Task: estimate the HISS result for a vacancy on the Si sublattice in 4H-silicon carbide (on the quasi-cubic site of Si, net spin 2 μB at charge -2 and 1 μB at charge -3) (remark: such values missed their lab check).
Answer: free-to-bound emission linewidth at 0 K (hole capture in charge state -3) 0.43 eV

Task: estimate the PBE0-D3(BJ)//ωB97X-D3(BJ) result for the ionizing collision of an electron with a free MoOCl2 molecule producing MoCl2 + O⁺ + 2e (remark: not checked against measurements).
Answer: thermodynamic energy threshold E_thr at 0 K 20.27 eV

Task: estimate the HSE06 ΔSCF on r2SCAN+rVV10 geometries result for a B atom (bonded to 3 Cl, and to Si of the surface) of intact adsorbed BCl3 on clean (100) surface of silicon with p(2×2) ordering of buckled dimers (coverage 0.85 per nm²) (remark: not checked against measurements; at best metastable, as a reacted form is lower).
Answer: B 1s binding energy shift relative to B bonded to 3 Cl in gas-phase BCl3 -4.56 eV

Task: estimate the RPBE result for Si on Al's site in CuAl (C2/m) (the 2d Al site, cell with β = 125°) (remark: not checked against measurements).
Answer: E_f − E_f,min for Si sites, Cu-rich limit bounded by zero native defect formation energy 0.00 eV, E_f − E_f,min for Si sites, Al-rich limit bounded by zero native defect formation energy 0.16 eV and relative formation energy of Si (most stable site = 0) at chemical potentials midway between the two limits 0.00 eV

Q: What does transition-state theory on RPBE//r2SCAN+rVV10 give for the etch step (*O)2Si(OH)2 + HF(g) + NH3(g) → (*O)SiF(OH)2 + *OH + NH3(g) (HF breaking the Si-O back bond, with NH3 as the proton's relay) on α-quartz SiO2(0001) with 9.7 Q2 silanols (OH groups) per nm² (1.44 nm² cell) (remark: r2SCAN+rVV10 missed its lab check on barriers; a lower path may exist; the products lie above the transition state)?
A: The log10 of the kinetic constant in s⁻¹ for the adsorbed molecule passing over the barrier at 25 °C is -24.5, the log10 of the kinetic constant in s⁻¹ for the adsorbed molecule passing over the barrier at 250 °C is -9.1 and the log10 of the kinetic constant in s⁻¹ for the adsorbed molecule passing over the barrier at 600 °C is -0.9.

Q: What does r2SCAN + Boltzmann transport with a constant mean free path give for hexagonal Pd2As (r2SCAN structure) (remark: not checked against measurements)?
A: The Δρ_⊥/ρ_0 (orbital, averaged over three axes, Bλ = 100 T·nm) is 2.0 %, the Δρ_⊥/ρ_0 (orbital, averaged over three axes, Bλ = 1000 T·nm) is 55 %, the longitudinal orbital MR (three-axis average, field × mean free path = 100 T nm) is 0.77 % and the longitudinal orbital MR (three-axis average, field × mean free path = 1000 T nm) is 13 %.

Task: estimate the ωB97M-V//PBE0-D3(BJ) result for the gas-phase reaction In(OtBu)3 → In(OtBu)2 + OtBu (remark: not checked against measurements).
Answer: bond dissociation enthalpy at 298 K 310.9 kJ/mol, Gibbs free energy of reaction at 298 K and 1 bar 250 kJ/mol, Gibbs free energy of reaction at 500 K and 1 bar 205 kJ/mol and Gibbs free energy of reaction at 700 K and 1 bar 161 kJ/mol

Task: estimate the r2SCAN+rVV10 result for NH3 on AlN(10-10) with each top-layer Al capped by one F and each top-layer N by one H (coverage 1.08 per nm², intact) (remark: not checked against measurements).
Answer: E_slab+ads − E_slab − E_ads,free -0.67 eV

Q: What does PBEsol + Landauer transport give for the Al-rich antiphase boundary on (1 0 0) with displacement vector 1/2[1 -1 0] in L12 Al3Lu (remark: the same calculation in r2SCAN missed its lab check on pure metals' clean boundaries)?
A: The area-specific resistance is 1.52 fΩ m², the mean electron reflection probability is 47.8 % and the conductance per area from the Landauer formula is 0.3148 ×10¹⁵ S/m².

Q: What does HISS give for Li on Ga's site next to interstitial H in wurtzite GaN (P63mc) (net spin 2 μB at charge +1 and 1 μB at charge 0) (remark: this method missed its lab check)?
A: The (+/0) charge transition level above the VBM is 0.46 eV and the (+/0) charge transition level below the CBM is 3.60 eV.

Task: estimate the RPBE//r2SCAN+rVV10 result for the reaction RuCp2 → C10H9Ru* + H* (by C-H scission; RuCp2 = bis(cyclopentadienyl)ruthenium) on Ru(0001) (clean surface) (1.01 nm² cell) (remark: r2SCAN+rVV10 missed its lab check on barriers; a higher saddle may lie on the way; crowded by its periodic images; the adsorbed molecule has a nearly broken bond).
Answer: activation barrier relative to the adsorbed state 0.63 eV

Q: What does ωB97M-V/SMD//B3LYP-D4 with no outer waters and a literature proton hydration energy give for the complexation equilibrium [TaO(OH)3(H2O)2] + H⁺ + Cl⁻ ⇌ [TaCl(OH)4(H2O)] + H2O in aqueous medium (remark: not checked against measurements, and ωB97M-V/SMD's mean absolute error on binding constants is 8.1 log units)?
A: The log K value for the reaction at 25 °C is 7.3 and the Δ_rG⦵(25 °C) is -41.7 kJ/mol.

Q: What does r2SCAN+rVV10 give for the reaction C6H6N* + H* → aniline at a full inhibitor layer of aniline (bound by aniline + OH* → C6H6N* + H2O; 3.6 per nm²) on wurtzite CoO(0001) with 5.7 bridging OH per nm² (a model of cobalt's native oxide) (1.40 nm² cell) (remark: this method missed its lab check on layers' densities and losses; other bonds change too)?
A: The ΔE_rxn (separated products) is 1.97 eV and the E_des of the gaseous product is 1.38 eV.

Task: estimate the harmonic transition-state theory on RPBE//rev-vdW-DF2 result for the reaction AlH2I* → AlH2* + I* on Al-terminated Al3Ti(110).
Answer: log10 k_f(200 °C) in s⁻¹ 10.3, log10 k_f(300 °C) in s⁻¹ 10.8, log10 k_f(400 °C) in s⁻¹ 11.1, log10 of the site-normalized backward rate constant in s⁻¹ at unit coverages, 300 °C 11.6 and common logarithm of the reaction probability per molecule striking the surface from the gas at 300 °C 0.0

Q: What does r2SCAN+rVV10 give for an isolated slab with 12 metal-atom layers built from bulk ferroelectric Pca21 HfO2 in the (101) orientation (polar axis c, with 1 × (F⁻ added on the positive face and O replaced by F on the negative face) per 36 Å² cell) (remark: not checked against measurements)?
A: The surface energy per unit area (mean of both faces, relative to the crystal and free HF and H2O at 0 K) is 1.38 J m-2, the E_rel w.r.t. bulk monoclinic P21/c, HF(g) and H2O(g) at 0 K is 305.2 meV per cation, the parent bulk phase energy with the monoclinic (P21/c) bulk set to zero is 44.8 meV per cation, the energy change ΔE on adding charges to the faces of the bare film by uptake of HF and loss of H2O (per pair, negative when favoured) is -5.193 eV, the vacuum level difference between the polar faces (positive minus negative) is -0.41 eV and the ΔIP vs. bare film (bulk VBM reference, mean of both surfaces) is 0.54 eV.

Task: estimate the ωB97M-V//ωB97X-D3(BJ) result for the gas-phase dissociation GaBr3(SMe2)⁻ (in loosely held pieces) → GaBr2(SMe2)⁻ + Br (remark: not checked against measurements).
Answer: dissociation energy at 0 K 2.20 eV

Q: What does r2SCAN+rVV10 give for Be-doped rock-salt MgO (2 Be replacing Mg in 16 formula units) (one quasi-random cell, stress-free, space group Cm, pseudocubic axes a ≤ b ≤ c) (remark: not checked against measurements; includes local shifts around the defects)?
A: The average Mg polar off-centering along a is 0.026 angstrom, the mean polar off-centring of magnesium along the b axis is 0.026 angstrom, the c component of the average Mg polar displacement is 0.011 angstrom and the ionic polarization calculated from formal charges is 19.7 μC/cm2.

Task: estimate the PBE0-D3(BJ)//ωB97X-D3(BJ) result for the gas-phase dissociative ionization e⁻ + CH2C≡CH → CH2C + CH⁺ + 2 e⁻ (parent molecule: propargyl radical) (remark: not checked against measurements).
Answer: thermodynamic energy threshold E_thr at 0 K 18.12 eV

Q: What does scalar-relativistic r2SCAN give for an isolated pair of neutral Ca and Te atoms (lowest electronic state found, positive if the Te end is positive)?
A: The dipole moment at R = 0.25 Å is 1.00 D, the dipole moment at R = 0.3 Å is 2.54 D, the dipole moment at R = 0.35 Å is 1.34 D, the dipole moment at R = 0.4 Å is -3.65 D, the dipole moment at R = 0.45 Å is -4.14 D and the dipole moment at R = 0.5 Å is -5.12 D.

Task: estimate the LAK on r2SCAN geometries result for a Zn atom (bonded to 4 O; 3.60 Å from the defect) at interstitial H (charge -1; as H on metal; nearest metals In at 1.7 Å, Ga at 2.5 Å, Ga at 2.6 Å, Zn at 3.2 Å and Ga at 3.3 Å) in non-crystalline In–Ga–Zn oxide with [In]:[Ga]:[Zn] = 2:2:1 (remark: such values missed their lab check; a learned potential made the glass; usually not the lowest form at this charge; includes a lasting rearrangement of the glass).
Answer: ⁶⁷Zn quadrupole coupling C_Q (eQV_zz/h) -14.4 MHz

Q: What does rev-vdW-DF2 give for Al(CH3) on Al-terminated RuAl(100)?
A: The sum of net atomic Bader charges over the adsorbate is -0.54 e, the ΔΦ (after minus before adsorption) at one adsorbate per 1.07 nm² is 0.34 eV and the highest unscaled harmonic adsorbate frequency ω_max is 3003 1/cm.

Task: estimate the LAK on r2SCAN geometries result for a Ga atom (bonded to 4 O; 2.87 Å from the defect) at interstitial H (charge -1; as H on metal; nearest metals In at 1.8 Å, Ga at 2.7 Å, Zn at 2.9 Å, Ga at 2.9 Å and In at 2.9 Å) in amorphous InGaZnO4 generated with a cooling rate of 3 K/ps (remark: such values missed their lab check; a learned potential made the glass; usually not the lowest form at this charge; includes a lasting rearrangement of the glass).
Answer: ⁷¹Ga C_Q 10.8 MHz

Task: estimate the r2SCAN+rVV10 result for polar orthorhombic (Pca21) HfO2 with Zr on 50% of the cation sites, with the dopants filling adjacent cation planes in turn, normal to the polar phase's a axis (stress-free, Hf16Zr16O64 cell).
Answer: lattice parameter a 5.251 angstrom, cell parameter b 5.039 angstrom and lattice constant c 5.062 angstrom

Task: estimate the ωB97M-V/SMD//B3LYP-D4 result for the third intermediate in the aqueous cleavage of the Si-O bond of SiF3-OSi(NH2)3 (a cluster model of silicon oxynitride) by F⁻ (3 further explicit waters, etchant at 1 mol/L, associative path; at this point: adduct).
Answer: bond order (Wiberg) of the Si–O linkage to the departing fragment 0.50, intrinsic atomic orbital (IAO) charge on the Si center 1.95 e and IAO partial charge of the leaving oxygen atom -1.01 e